DFT results

* Zr₂Rh₃Si in R-3m: r2SCAN R(450 nm) 55 %, R(550 nm) 59 %, R(633 nm) 60 %, R(650 nm) 61 %
* Na2HgSnCl6 in R3: r2SCAN+rVV10 shifted to the HSE06 gap refractive index in the long-wavelength limit 1.97, clamped-ion dielectric permittivity ε(∞) 3.89, index of refraction n for 589 nm light 2.10, Δn (long-wavelength limit) 0.001, optical birefringence at 589 nm 0.008, ν_d 6.6
* RbMg4BiSb2 in P4/mmm: r2SCAN+rVV10 per-atom electron population of the occupied Rb(4p) states 6.0, band center ε_4p − E_VBM of occupied Rb states -11.66 eV, per-atom electron population of the occupied Bi(6s) states 1.8, band center ε_6s − E_VBM of occupied Bi states -10.97 eV, per-atom electron population of the occupied Bi(6p) states 5.0, band center ε_6p − E_VBM of occupied Bi states -2.50 eV
* SrCa₂V₂O₈ in R-3m: r2SCAN E_form -3.09 eV atom⁻¹